| Compound | Space group | Case | Method | Remark | Result |
|---|---|---|---|---|---|
| full-Heusler AlCo$_{2}$Mn | - | $\mathrm{Cu_{Co}}$, 1 in 16 | PBEsol+DMFT | - | largest long-lived d-shell local moment in the paramagnetic state 3.234 μ_B; maximum short-time (τ = 0) d-shell moment 3.455 μ_B |
| orthorhombic Pd$_{2}$Pt$_{2}$La$_{3}$Ge$_{4}$ | Immm | $\mathrm{Vac_{La}}^{0}$ (14-fold site), 33-atom cell | PBEsol+DMFT | - | largest long-lived d-shell local moment in the paramagnetic state 0.019 μ_B; maximum short-time (τ = 0) d-shell moment 0.749 μ_B |
| monoclinic CoTa$_{6}$C$_{3}$S$_{6}$ | C2/m | $\mathrm{Vac_{S}}^{0}$ (site 2 of 2), 32-atom cell | PBEsol+DMFT | - | largest long-lived d-shell local moment in the paramagnetic state 1.696 μ_B; maximum short-time (τ = 0) d-shell moment 1.866 μ_B |
| tetragonal Ni$_{5}$PdPtFe | P4/mmm | - | PBEsol+DMFT | - | largest long-lived d-shell local moment in the paramagnetic state 2.592 μ_B; maximum short-time (τ = 0) d-shell moment 2.794 μ_B |
| monoclinic Zn$_{3}$MgO$_{4}$ | C2/m | $\mathrm{Ni_{Zn}}$ (site 2 of 2), 16.7% Ni | PBEsol+DMFT | - | largest long-lived d-shell local moment in the paramagnetic state 1.910 μ_B; maximum short-time (τ = 0) d-shell moment 1.935 μ_B |
| tetragonal Pd$_{2}$PrSi$_{2}$ | I4/mmm | - | PBEsol+DMFT | not the ground state | largest long-lived d-shell local moment in the paramagnetic state 0.000 μ_B; maximum short-time (τ = 0) d-shell moment 0.759 μ_B |
| orthorhombic Cu$_{2}$CaO$_{3}$ | Pmmn | - | PBEsol+DMFT | - | largest long-lived d-shell local moment in the paramagnetic state 0.820 μ_B; maximum short-time (τ = 0) d-shell moment 0.929 μ_B |
| hexagonal NiZr$_{4}$C$_{3}$ | P6$_{3}$/mmc | - | PBEsol+DMFT | - | largest long-lived d-shell local moment in the paramagnetic state 0.050 μ_B; maximum short-time (τ = 0) d-shell moment 1.014 μ_B |
| SnIn$_{2}$Rh$_{2}$ | - | slab model of the (10$\bar{1}$0) surface, about 8 Å thick (on the ordered crystal's own axes), with Ga for the outermost In | PBEsol+DMFT | - | largest long-lived d-shell local moment in the paramagnetic state 0.048 μ_B; maximum short-time (τ = 0) d-shell moment 1.142 μ_B; quasi-particle mass in units of the bare band mass 1.078 |
| orthorhombic AlCr | Imma | $\mathrm{Al_{Cr}}^{0}$, 36-atom cell | PBEsol+DMFT | - | largest long-lived d-shell local moment in the paramagnetic state 0.927 μ_B; maximum short-time (τ = 0) d-shell moment 2.184 μ_B |
| monoclinic VTa$_{4}$B$_{6}$ | P2/m | - | PBEsol+DMFT | - | largest long-lived d-shell local moment in the paramagnetic state 0.232 μ_B; maximum short-time (τ = 0) d-shell moment 1.793 μ_B; quasi-particle mass in units of the bare band mass 1.117 |
| Hf3ZrTaS10 | P3m1 | Nb substituting for Hf (site 2 of 3), 1 in 9 | PBEsol+DMFT | - | largest long-lived d-shell local moment in the paramagnetic state 0.480 μ_B; maximum short-time (τ = 0) d-shell moment 1.704 μ_B |
| rhombohedral Cu$_{4}$Ni$_{2}$Pt | R3m | $\mathrm{Co_{Cu}}$ (next to 6 Cu, 3 Ni and 3 Pt), 25% Co | PBEsol+DMFT | - | largest long-lived d-shell local moment in the paramagnetic state 1.398 μ_B; maximum short-time (τ = 0) d-shell moment 1.814 μ_B |
| Zr2VN2 | C2/m | - | PBEsol+DMFT | - | largest long-lived d-shell local moment in the paramagnetic state 0.240 μ_B; maximum short-time (τ = 0) d-shell moment 1.788 μ_B; quasi-particle mass in units of the bare band mass 1.208 |
| tetragonal NiNb | P4/mmm | (110) face, 5.7 Å film | PBEsol+DMFT | - | largest long-lived d-shell local moment in the paramagnetic state 0.209 μ_B; maximum short-time (τ = 0) d-shell moment 1.833 μ_B; quasi-particle mass in units of the bare band mass 1.270 |
| orthorhombic W$_{3}$Nb | Immm | - | PBEsol+DMFT | - | largest long-lived d-shell local moment in the paramagnetic state 0.000 μ_B; maximum short-time (τ = 0) d-shell moment 1.693 μ_B; quasi-particle mass in units of the bare band mass 1.015 |
| monoclinic Mn$_{2}$Sr$_{2}$BaSi$_{4}$O$_{14}$ | C2 | $\mathrm{Vac_{Si}}^{0}$ (site 2 of 2), 46-atom cell | PBEsol+DMFT | - | largest long-lived d-shell local moment in the paramagnetic state 3.913 μ_B; maximum short-time (τ = 0) d-shell moment 4.001 μ_B |
| cubic ZnPdTi$_{2}$ | F$\bar{4}$3m | - | PBEsol+DMFT | - | largest long-lived d-shell local moment in the paramagnetic state 1.221 μ_B; maximum short-time (τ = 0) d-shell moment 2.002 μ_B |
| CsMnBiCl6 | P312 | - | PBEsol+DMFT | - | largest long-lived d-shell local moment in the paramagnetic state 4.858 μ_B; maximum short-time (τ = 0) d-shell moment 4.872 μ_B |
| tetragonal GaCoFe$_{2}$ | P4/mmm | - | PBEsol+DMFT | - | largest long-lived d-shell local moment in the paramagnetic state 1.834 μ_B; maximum short-time (τ = 0) d-shell moment 2.337 μ_B |
| triclinic V$_{2}$CuF$_{12}$ | P$\bar{1}$ | free-standing 2D crystal, 1 layer | PBEsol+DMFT | - | largest long-lived d-shell local moment in the paramagnetic state 0.967 μ_B; maximum short-time (τ = 0) d-shell moment 0.993 μ_B |
| cubic Pd$_{3}$V | Pm$\bar{3}$m | $\mathrm{Cd_{V}}$, 1 in 8 | PBEsol+DMFT | - | largest long-lived d-shell local moment in the paramagnetic state 1.732 μ_B; maximum short-time (τ = 0) d-shell moment 2.447 μ_B |
| tetragonal PtFe$_{4}$ | I4/m | $\mathrm{Zn_{Pt}}$, 1 in 5 | PBEsol+DMFT | - | largest long-lived d-shell local moment in the paramagnetic state 2.249 μ_B; maximum short-time (τ = 0) d-shell moment 2.600 μ_B |
| cubic V$_{2}$ZnO$_{4}$ | Fd$\bar{3}$m | - | PBEsol+DMFT | not the ground state | largest long-lived d-shell local moment in the paramagnetic state 1.905 μ_B; maximum short-time (τ = 0) d-shell moment 2.135 μ_B |